DFT results

At the DFT (r2SCAN) level, La3MgAl2 [P-3m1, No. 164] shows a spectral reflectance R(λ) at 450 nm of 64 %, a spectral reflectance R(λ) at 550 nm of 60 %, a spectral reflectance R(λ) at 633 nm of 58 % and a spectral reflectance R(λ) at 650 nm of 58 %.

According to r2SCAN+rVV10, Ca2Sn2Bi [P4/mbm, No. 127] has a spectral reflectance R(λ) at 450 nm of 53 %, a spectral reflectance R(λ) at 550 nm of 58 %, a spectral reflectance R(λ) at 633 nm of 56 % and a spectral reflectance R(λ) at 650 nm of 56 %.